DFT results

crystal	space group	functional	resistivity times mean free path along worst axis [×10⁻¹⁶ Ω m²]
La2Pt2Ga	C2/c	r2SCAN	26.0